Computed values

- BP (F-43m) with Be on 6.25% of the B sites (2.7×10²¹ cm⁻³), periodic array of neutral dopants, at the undoped r2SCAN lattice, no spin-orbit coupling: TASK on r²SCAN geometries (remark: the same calculation in HSE06 missed its lab check) computed doped-minus-undoped band gap difference using the host-like band edges -0.091 eV
- As1 Ga1, silicon–gallium defect pair (Si_{As}–Ga_{As}), charge 0, spin 1/2, about C1 symmetry, nucleus: Ga with 3 Ga at 2.39 to 2.52 Å, part of the defect and with the most spin: hybrid DFT (HSE06) (remark: sensitive to the k-mesh; rough, as it's sensitive to the k-mesh; the isotropic part lacks core polarization) A_iso(⁶⁹Ga) -108 MHz, ⁶⁹Ga anisotropic hyperfine parameter b (A∥ = a + 2b) 80.0 MHz
- a-SiOCN containing 11 at.% H (Si40O40N18C10H14 cell), reaction Si-O + HCl → Si-Cl + H-O of one molecule with one Si-O bond, one representative site, d(Si–O) = 1.62 Å, ∠Si–O–Si = 120°, attacked Si bound to 3 O + 1 N, leaving O to 2 Si: r²SCAN on r²SCAN+rVV10 geometries (remark: the same calculation in r2SCAN+rVV10 missed its lab check on reaction energies; the glass is a bond-switching model; the attacked bond doesn't fully break) reaction energy ΔE referenced to the isolated molecule and the bare glass, negative if favorable 1.76 eV
- first transition state in the aqueous cleavage of the Si-N bond of Si(SiH3)2(NH2)-NHSiH3 (a cluster model of silicon-rich nitride) by F⁻, 3 further explicit waters, etchant at 1 mol/L, associative path; at this point: Si-F forms: B3LYP-D4/C-PCM Si(central)–N(leaving) bond length 1.742 Å, unsigned wavenumber of the imaginary mode 77 cm^-1, bond-forming Si–F distance 2.132 Å, angle θ between the incipient bond and the bond to the leaving group (LG) 81 deg